compound	case	theory	remark	reaction enthalpy ΔH at T = 298 K [eV]
reaction 1/2 [IrCl3]2(g) + 1/2 B2H6(g) → Ir(s) + BCl3(g) + 3/2 H2(g)	-	ωB97M(2) with measured sublimation enthalpies	the same calculation in ωB97M-V missed its lab check	-3.34
the reaction Rh(CH2CHCH2)(CO)2(g) + 1/4 H2O(g) → Rh(s) + 11/12 CH3CHCH2(g) + 9/4 CO(g)	-	ωB97M(2) with measured sublimation enthalpies	the same calculation in ωB97M-V missed its lab check	0.50
reaction 2 MoOCl3(g) + 2 SiH4(g) → Mo(s) + MoO2Cl2(g) + 2 SiCl2(g) + 4 H2(g)	-	CCSD(T) with measured sublimation enthalpies	-	-0.79
reaction Ru(acac)2(CO)2(g) + 3/2 CH3OH(g) → Ru(s) + Hacac(g) + 3 CH3CHO(g) + 5/2 CO(g)	Hacac: acetylacetone (enol), acac: acetylacetonate	CCSD(T) with measured sublimation enthalpies	-	2.43